Calculated properties

## gaseous NbF4Cl⁺, doublet, cation of: chlorotetrafluoroniobium
ωB97X-D3(BJ) results
maximum F–Nb–F valence angle: 117 deg